First-principles data

With transition-state theory on r2SCAN+rVV10, we obtain for one H2O molecule in amorphous Si4O5N2 (at one cell's bottleneck, in a ring of 9 Si, 2 N and 7 O atoms, centred 2.12 Å from the nearest atom of the undisturbed glass, closest contact O to Si 2.03 Å) (remark: not checked against measurements; a learned potential made the glass; may hold only below about 10^2 Pa; for the intact gas, which may also react with the glass; a lower path may be missing; the top is approximate, as no saddle converged; uncertain by an order of magnitude or more; a real film may be far more permeable) a common logarithm of that cell's permeation coefficient in mol/(m s Pa) for a dilute gas at 25 °C of -18.4. With DFT (LDA), we obtain for perovskite-structured SrHfO₃ ((110) thin film at a biaxial misfit strain of -2%, Pnma symmetry, a ≤ b in pseudocubic notation) (remark: not checked against measurements) an a-axis lattice constant of 4.035 Å, a cell length b of 4.035 Å, a lattice parameter c of 3.956 Å, a volume per f.u. of 64.35 Å^3, a mean octahedron–anion–octahedron bond angle of 154.3 deg and a largest absolute difference between a cell angle and 90° of 2.2 deg. Calculations on CHC(O)CHO adsorbed on Cu(111) with RPBE//rev-vdW-DF2 (remark: the same calculation in rev-vdW-DF2 missed its lab check) yield a formation energy (gas-phase references: CH₄, H₂O, H₂) of 6.69 eV. With r2SCAN+rVV10//rev-vdW-DF2, we obtain for the reaction Al(N(CH3)2)* → Al* + N(CH3)2* on Al/Rh-terminated RhAl(110) (remark: this method puts whole depositions too far uphill) a ΔE_rxn (species adsorbed separately) of 0.86 eV. Calculations on [Pd(NH₃)₂(H₂O)₂]2+ = [Pd(NH₃)₂(OH)(H₂O)]+ + H+ (aqueous) with ωB97M-V/C-PCM//B3LYP-D4 with no outer waters and a literature proton hydration energy (remark: the same calculation in ωB97M-V/SMD missed its lab check) yield a negative base-10 logarithm of the acid dissociation constant at 25 °C of 0.4. Calculations on the reactant complex of the gas-phase ligand exchange MoOCl3 + SiH3N(CH3)2 → MoO(N(CH3)2)Cl2 + SiH3Cl (total electron spin 1/2) with r2SCAN-D4//ωB97X-D3(BJ) (remark: not checked against measurements) yield a H − H(separated reactants) at 298 K of -105.1 kJ mol⁻¹. Calculations on an O atom (bonded to 1 In and 2 Zn; 3.67 Å from the defect) at an O vacancy holding one H (charge +1; as H on metal; the missing O was bonded to 1 Ga and 2 Zn; nearest metals Ga at 1.8 Å, Zn at 2.0 Å, Zn at 2.5 Å, Zn at 3.5 Å and Zn at 3.7 Å) in In-Ga-Zn oxide (amorphous, 1:1:2 metal atomic ratio) with LAK on r2SCAN geometries (remark: such values missed their lab check; a learned potential made the glass) yield a C_Q(¹⁷O) of 2.22 MHz. Calculations on the reaction CNH* → NH* + C* on Mo/Si-terminated tetragonal MoSi2(110) with harmonic transition-state theory on r2SCAN+rVV10//rev-vdW-DF2 (remark: the same calculation in rev-vdW-DF2 missed its lab check on barriers) yield a 200 °C forward rate constant, log10(k/s⁻¹) of 0.7, a 300 °C forward rate constant, log10(k/s⁻¹) of 2.9, a 400 °C forward rate constant, log10(k/s⁻¹) of 4.5 and a 300 °C reverse rate constant per site at unit coverages, log10(k/s⁻¹) of -9.2.